Calculations on SiF* → F* + Si* on Si-terminated tetragonal MoSi₂(112) with optB88-vdW//rev-vdW-DF2 (remark: the same calculation in rev-vdW-DF2 missed its lab check; the surface itself rearranges) yield an intrinsic activation energy of the surface step, from the adsorbed reactant of 0.63 eV.
With r2SCAN+rVV10//rev-vdW-DF2, we obtain for the reaction Ru(cymene)(tmm)* → Ru(tmm)* + cymene* on Ru(0001) (cymene: p-cymene, tmm: trimethylenemethane) (remark: the same calculation in rev-vdW-DF2 missed its lab check; DFT didn't follow the whole path; the saddle is mainly another motion than the bond's breaking) an intrinsic activation energy of the surface step, from the adsorbed reactant of 0.87 eV and an E_TS − E(gas-phase reactant) of -1.41 eV.
With RPBE//rev-vdW-DF2, we obtain for the reaction TiCpCl2* → TiCpCl* + Cl* on N/Ti-terminated TiN(100) an intrinsic activation energy of the surface step, from the adsorbed reactant of 0.71 eV.
With RPBE//rev-vdW-DF2, we obtain for CH₃Br_ads → CH₃_ads + Br_ads on silicon-terminated TaSi₂(10-12) (remark: the reactant is unbound in this method, so this means little) an intrinsic activation energy of the surface step, from the adsorbed reactant of 1.09 eV.
With r2SCAN+rVV10//rev-vdW-DF2, we obtain for CHCO(a) → CHC(a) + O(a) on the Ni(111) facet (remark: the same calculation in rev-vdW-DF2 missed its lab check) an intrinsic activation energy of the surface step, from the adsorbed reactant of 1.78 eV.
Calculations on the reaction AlHI* → AlI* + H* on Al/Co-terminated CoAl(110) with rev-vdW-DF2 (remark: this method missed its lab check) yield an intrinsic activation energy of the surface step, from the adsorbed reactant of 0.01 eV.
With r2SCAN+rVV10//rev-vdW-DF2, we obtain for SiHF₃_ads → SiF₃_ads + H_ads on silicon-terminated Mo₅Si₃(110) (remark: the same calculation in rev-vdW-DF2 missed its lab check; the saddle is mainly another motion than the bond's breaking) an intrinsic activation energy of the surface step, from the adsorbed reactant of 0.14 eV and an E_TS − E(gas-phase reactant) of -0.14 eV.
Calculations on the reaction Rh(CH2CHCH2)3* → Rh(CH2CHCH2)2* + CH2CHCH2* on Rh(111) precovered with 10.2 O per nm² (1.57 nm² cell) with r2SCAN+rVV10//rev-vdW-DF2 (remark: the same calculation in rev-vdW-DF2 missed its lab check on clean surfaces' barriers; the path may rise further; only an estimate, as no saddle converged; the slab's lower magnetic state isn't used) yield an intrinsic activation energy of the surface step, from the adsorbed reactant of 0.15 eV.
Calculations on Ir(CH₂CHCH₂)₂(a) → Ir(CH₂CHCH₂)(CH₂CCH₂)(a) + H(a) on the Ir(211) facet with optB88-vdW//rev-vdW-DF2 (remark: the same calculation in rev-vdW-DF2 missed its lab check) yield an intrinsic activation energy of the surface step, from the adsorbed reactant of 0.66 eV.
With RPBE//rev-vdW-DF2, we obtain for the reaction CH3C(C)NC* → CH2C(C)NC* + H* on Co/Si-terminated CoSi(100) an intrinsic activation energy of the surface step, from the adsorbed reactant of 0.95 eV.
With rev-vdW-DF2, we obtain for Al(CH₃)₃* → Al(CH₃)₂* + CH₃* on the Al/Sc-terminated Al₃Sc(111) surface with 16.4 preadsorbed Al atoms/nm² (supercell area of 1.16 nm²) (remark: this method missed its lab check on clean surfaces' barriers; the surface itself rearranges; an adsorbed state may be short-lived; only an estimate, as no saddle converged) an intrinsic activation energy of the surface step, from the adsorbed reactant of 0.02 eV.
With rev-vdW-DF2, we obtain for the reaction MoO2(acac)* → MoO(acac)* + O* on Mo(111) (acac: acetylacetonate) (remark: this method missed its lab check) an intrinsic activation energy of the surface step, from the adsorbed reactant of 0.73 eV.
Calculations on CH₃NH₂* dissociation into CH₃* and NH₂* on the Al/Rh-terminated RhAl(110) surface with r2SCAN+rVV10//rev-vdW-DF2 (remark: the same calculation in rev-vdW-DF2 missed its lab check) yield an intrinsic activation energy of the surface step, from the adsorbed reactant of 1.96 eV and an E_TS − E(gas-phase reactant) of 0.81 eV.
With optB88-vdW//rev-vdW-DF2, we obtain for the transfer of one hydrogen atom from adsorbed CHNH to the Mo/N-terminated β-Mo₂N(001) surface to leave adsorbed HCN (remark: the same calculation in rev-vdW-DF2 missed its lab check) an intrinsic activation energy of the surface step, from the adsorbed reactant of 1.13 eV.
With rev-vdW-DF2, we obtain for the reaction Al(C2H5)(acac)* → Al(C2H5)* + acac* on Al/Ni-terminated NiAl(110) (acac: acetylacetonate) (remark: this method missed its lab check) an intrinsic activation energy of the surface step, from the adsorbed reactant of 1.11 eV.
Calculations on the reaction TiI₂(a) → TiI(a) + I(a) on Al-terminated γ-TiAl(110) with rev-vdW-DF2 (remark: this method missed its lab check) yield an intrinsic activation energy of the surface step, from the adsorbed reactant of 0.72 eV.
With RPBE//rev-vdW-DF2, we obtain for SiCl₂N(CH₃)₂* ⟶ SiClN(CH₃)₂* + Cl* at the Si-terminated (011) facet of IrSi (lattice constants b < a < c) an intrinsic activation energy of the surface step, from the adsorbed reactant of 0.36 eV.
Calculations on the dissociation of adsorbed SiH₂Cl into adsorbed SiH₂ and adsorbed Cl on the Si-terminated (021) surface of C49-TiSi₂ (indexed with a < c < b) with optB88-vdW//rev-vdW-DF2 (remark: the same calculation in rev-vdW-DF2 missed its lab check) yield an intrinsic activation energy of the surface step, from the adsorbed reactant of 0.64 eV.
With optB88-vdW//rev-vdW-DF2, we obtain for the reaction SiHCH3* → SiCH3* + H* on Ni-terminated δ-Ni2Si(100) (axes b < a < c) (remark: the same calculation in rev-vdW-DF2 missed its lab check) an intrinsic activation energy of the surface step, from the adsorbed reactant of 0.33 eV.
With optB88-vdW//rev-vdW-DF2, we obtain for the reaction SiHI* → SiI* + H* on Si-terminated tetragonal WSi2(112) (remark: the same calculation in rev-vdW-DF2 missed its lab check; the barrier may be too low, as DFT didn't follow the whole path) an intrinsic activation energy of the surface step, from the adsorbed reactant of 0.61 eV.
Calculations on the reaction Cu(dmap)2* → Cu(CH3N(CH3)CH2CH(CH2)O)(dmap)* + H* on Al-terminated θ-CuAl2(001) precovered with 1.1 dmap per nm² (1.83 nm² cell, dmap: 1-dimethylamino-2-propoxide) with r2SCAN+rVV10//rev-vdW-DF2 (remark: the same calculation in rev-vdW-DF2 missed its lab check on clean surfaces' barriers; the surface itself rearranges) yield an intrinsic activation energy of the surface step, from the adsorbed reactant of 1.86 eV and an E_TS − E(gas-phase reactant) of -2.42 eV.
Calculations on dissociation of adsorbed SiH₃OC(CH₃)(CHC(CH₃)(O)) into adsorbed SiH₂OC(CH₃)(CHC(CH₃)(O)) and an adsorbed H atom on the Si-terminated (111) surface of NiSi₂ with rev-vdW-DF2 (remark: this method missed its lab check; a lower, chelated state may have been missed) yield an intrinsic activation energy of the surface step, from the adsorbed reactant of 0.76 eV.
With rev-vdW-DF2, we obtain for the reaction Ru(dmbd)(CO)2* → Ru(dmbd)(CO)* + CO* on Al-terminated RuAl(100) (dmbd: 2,3-dimethylbutadiene) (remark: this method missed its lab check) an intrinsic activation energy of the surface step, from the adsorbed reactant of 0.49 eV.
Calculations on the reaction (Cp)* → CHCHCHCHCH* on Si-terminated MnP-type RhSi(011) (axes b < a < c) with optB88-vdW//rev-vdW-DF2 (remark: the same calculation in rev-vdW-DF2 missed its lab check) yield an intrinsic activation energy of the surface step, from the adsorbed reactant of 1.81 eV.
With optB88-vdW//rev-vdW-DF2, we obtain for the reaction RuCl2* → RuCl* + Cl* on Ru/Si-terminated CsCl-type RuSi(110) (remark: the same calculation in rev-vdW-DF2 missed its lab check) an intrinsic activation energy of the surface step, from the adsorbed reactant of 0.89 eV.
With RPBE//rev-vdW-DF2, we obtain for the elementary step CCCCC* → CCCC* + C* on NiSi(111) with mixed Ni/Si termination (remark: the surface itself rearranges) an intrinsic activation energy of the surface step, from the adsorbed reactant of 1.98 eV.
With r2SCAN+rVV10//rev-vdW-DF2, we obtain for the elementary step CH₃NCH* → CH₃N* + CH* over silicon-terminated ZrSi₂(021) indexed with c < a < b (remark: the same calculation in rev-vdW-DF2 missed its lab check) an intrinsic activation energy of the surface step, from the adsorbed reactant of 1.01 eV.
Calculations on CH₂C(a) → CHC(a) + H(a) on the Co(0001) facet with rev-vdW-DF2 (remark: this method missed its lab check) yield an intrinsic activation energy of the surface step, from the adsorbed reactant of 0.66 eV.
Calculations on the reaction ZnF* → Zn* + F* on W(110) with optB88-vdW//rev-vdW-DF2 (remark: the same calculation in rev-vdW-DF2 missed its lab check) yield an intrinsic activation energy of the surface step, from the adsorbed reactant of 0.02 eV.